Calculated properties

* Ta5ZrC3 (P3m1): GGA-PBEsol lowest optical phonon at the zone centre (negative if imaginary) 29.02 cm⁻¹
* Ag₈Al (I4/mmm, #139), +1.5% biaxial strain in the (110) plane: GGA-PBEsol lowest optical phonon at the zone centre (negative if imaginary) 78.12 cm⁻¹
* Cu₃Zn (Pmm2, #25): MS-PBEl formation energy -0.06 eV/atom [experiment: Cu3Zn (phase not stated): formation enthalpy = -30.1 kJ/mol (298 K)]
* Ni2AuIn (P4/mmm): HSE12s calculated band gap 0.00 eV
* ordered Ga₀.₈Al₀.₂P₀.₂As₀.₈ (R3m, #160), -2.25% biaxial strain in the (0001) plane, other dimensions held: HSE06 calculated smallest direct gap 1.858 eV, energy relative to the unstrained cell 14.37 meV/atom, mean in-plane stress, positive in tension -4.795 GPa
* ordered In₀.₅Ga₀.₅S (Pmn2₁, #31), -2.4% uniaxial strain along [010], other dimensions held: r2SCAN0 calculated smallest direct gap 3.800 eV
* AgAl5 (P4/mmm): r²SCAN resistivity times mean free path, ρλ (along c) 11.15 10⁻¹⁶ Ω m²
* TaNb₂Ga (P4/mmm, #123): MS-PBEl volume 17.0 Å³/atom
* ScMo₂B₆ (P6/mmm, #191): r2SCAN-L density of states within about 0.2 eV of the Fermi level 0.470 states/eV per atom
* ZrHf₂SSe₅ (P3m1, #156): rVV10 formation energy -1.36 eV/atom
* LuFClI (R3m, #160): r2SCAN+D3(BJ) electron effective mass 0.77 m_e
* ordered LiIn₀.₅Ga₀.₅Te₂ (I-4, #82): r²SCAN volume 31.7 Å³/atom
* BeZn₂Te₃ (Imm2, #44): r²SCAN lowest optical phonon at the zone centre (negative if imaginary) 59.30 cm⁻¹
* LiCuSi₄P₆ (Cm, #8): PET-MAD-S 1.6 (machine-learned potential) bulk modulus 78 GPa
* LuZr2N3 (P-3m1): PET-OMat-S (machine-learned potential) formation energy -1.88 eV/atom
* TiRu₄Pt (F-43m, #216): SevenNet-l3i5 (machine-learned potential) (remark: without LO-TO splitting) highest zone-center phonon 297 cm-1
* R-Nb₂O₅: GW (G0W0@r2SCAN) calculated smallest direct gap 4.493 eV [experiment: Nb2O5 (orthorhombic, Pbam): band gap = 3.5 eV]
* ordered Mg₀.₅Cd₀.₅Se (Cm, #8): GGA-PBEsol formation energy -0.89 eV/atom
* AgCuAl2Te4 (I-4): GGA-PBEsol (remark: doubtful) mean electronic relative permittivity 9.752, long-wavelength refractive index (mean over directions) 3.123
* Y₂Sc₂InN₅ (Immm, #71): CAM-B3LYP calculated smallest direct gap 5.117 eV
* MgBe₂P₂ (P-3m1, #164): PBE0-1/3 calculated smallest direct gap 4.729 eV
* Sr2AgAuO4 (C2/m), +0.5% biaxial strain in the (100) plane: HSE06 lowest optical phonon at the zone centre (negative if imaginary) 62.43 cm⁻¹
* MoVC (I-42d, #122): PET-MAD-S 1.6 (machine-learned potential) formation energy -0.32 eV/atom
* Ag₃SO₄F (P-43m, #215), -3% uniaxial strain along [110], other dimensions held: HSE06 mean distance to the nearest neighbour 1.918 Å, shortest distance from O to its first shell of neighbours 1.474 Å, longest distance from O to its first shell of neighbours 1.479 Å